| formula | symmetry | system | functional | remark | result |
|---|---|---|---|---|---|
| NbPdGe | P-62m | neutral palladium-on-germanium antisite defect (next to 6 Nb and 3 Pd), 27 atoms per supercell, pure elements as reference | r²SCAN | - | defect formation energy 1.3 eV |
| V3Se4 | P63/m | - | PBEsol | - | density of electronic states g(E) within roughly 0.4 eV on either side of the Fermi level 0.626 states/eV per atom |
| La2PtN2 (110) | I4/mmm | thickness t = 10.5 Å | r²SCAN+rVV10+SOC | - | valence band maximum below the vacuum level 2.8 eV |
| Cu9ZnGa2 | P4/mmm | neutral copper-site vacancy (site 2 of 4), 48 atoms per supercell, pure elements as reference | HSE06 | doubtful: it includes the strain energy of another functional's geometry | defect formation energy 0.8 eV |
| TaNbVN3 | P3m1 | C substituting for N (next to 3 Nb and 3 Ta), 16.7% C | r²SCAN | - | density of electronic states g(E) within roughly 0.4 eV on either side of the Fermi level 0.313 states/eV per atom |
| SrAg2GeSi (100) | I4mm | thickness t = 8.7 Å | LDA | doubtful: it includes the strain energy of another functional's geometry | surface energy 1.1 J/m^2 |
| K2NaInBr4 | P2/m | neutral O interstitial, 32-atom cell | LDA | - | calculated largest eigenvalue gap in the neighborhood of the Fermi level 1.924 eV; calculated occupied-unoccupied gap 1.924 eV |
| TiV2Mo | Fm-3m | - | v2-sregTM | - | density of electronic states g(E) within roughly 0.2 eV on either side of the Fermi level 1.801 states/eV per atom; average band velocity magnitude at E_F 3.514 10⁵ m/s |
| NiCu2Al (11-20) | R3m | thickness t = 7.9 Å | r²SCAN | - | surface energy 1.7 J/m^2 |
| ordered W0.5Mo1.5N | P-4m2 | neutral molybdenum-site vacancy (site 3 of 3), 24-atom supercell | HSE06 | - | density of electronic states g(E) within roughly 0.4 eV on either side of the Fermi level 0.420 states/eV per atom |
| YTaN2 | R-3m | - | BLYP | doubtful: it includes the strain energy of another functional's geometry | formation energy -1.6 eV/atom |
| CdInPS (11-20) | R3m | thickness t = 8.3 Å | HSE06 | - | surface energy 0.5 J/m^2 |